First-principles data

ScTaC$_2$ (Pmmn), neutral vacancy on the Ta sublattice, supercell of 32 atoms / DFT-PBEsol / density of states within about 0.4 eV of the Fermi level: 0.301 states/eV per atom